First-principles data

We ran PET-MAD-S 1.6 (machine-learned potential) on the (110) face of ZrHfN2 [P4/mmm] (4.6 Å film) and found that its surface formation energy is 1.6 J m⁻². We ran LDA (VWN) on Ni3ZnO4 [Pm-3m] (remark: not the ground state; doubtful: it includes the strain energy of another functional's geometry) and found that its formation energy referenced to the Fm-3m phases of NiO and ZnO is 14.34 meV/atom. We ran DFT-PBE on the (010) surface of HfZrO4 [P21/m] (5.4 Å film) and found that its mean NN distance is 2.026 Å, its film thickness (nucleus to nucleus) is 4.866 Å and its min. internuclear distance is 1.989 Å. When a nanosheet of GaInTe2 [P63mc] (1 layer) is calculated with PBE+D4, the hole effective mass m_h* harmonically averaged over directions is 0.245 m_e. When NbTiZr2Si4 [Pm] is calculated with DFT-PBE, the V/N is 16 Å³/atom. When the (100) face of GeSiN2O [P21] (9.6 Å film) is calculated with DFT-PBEsol, the mean NN distance is 1.683 Å, the film thickness (nucleus to nucleus) is 8.074 Å and the min. internuclear distance is 1.606 Å. We ran PBE+rVV10L on the (100) face of Al4CuRu [P4/nmm] (6.2 Å film) and found that its density of electronic states g(E) within roughly 0.2 eV on either side of the Fermi level is 0.524 states/eV per atom. When a nanosheet of Bi2Se3 is calculated with DFT-PBE, the electron affinity χ is 5.1 eV. When Mg2AgLi3C4O12 [P1] is calculated with r2SCAN+rVV10 (remark: doubtful: it includes the strain energy of another functional's geometry), the ΔH_f is -2.0 eV per atom. When CoIrSi2 [P21] is calculated with revPBE (remark: doubtful: it includes the strain energy of another functional's geometry), the ΔH_f is -0.5 eV per atom. We ran DFT-PBEsol on the (11-20) face of LiNa2SbO4 [P-6m2] (9.0 Å film) and found that its work function φ is 4.6 eV. When the In_Si defect (site 4 of 4) in MoSi2C3 [P3m1] (25% In) is calculated with MS2, the density of electronic states g(E) within roughly 0.4 eV on either side of the Fermi level is 0.349 states/eV per atom. When Pd substituting for Cu in AlCu [R-3m] (1 in 16) is calculated with DFT-PBEsol, the unit cell dimension a is 2.754 Å, the c-axis lattice parameter is 12.23 Å, the average bond length at the dopant site (12 nearest neighbors) is 2.693 Å and the per-atom volume change ΔV/V_0 is 0.328 %. We ran DFT-PBE on a nanosheet of MoSnW2S6Se2 and found that its mean NN distance is 2.459 Å, its thickness between the outermost atoms is 3.278 Å, its unit cell dimension a is 6.790 Å, its lattice parameter b is 11.78 Å, its mean Mo–neighbor distance (6 nearest neighbors) is 2.471 Å and its mean Sn–neighbor distance (6 nearest neighbors) is 2.616 Å. We ran DFT-PBEsol on RuMoSi2 [Pmm2] and found that its V/N is 14 Å³/atom. When the (010) face of GeSiO4 [P21/c] (8.7 Å film) is calculated with DFT-PBEsol, the E_vac − E_VBM is 8.4 eV.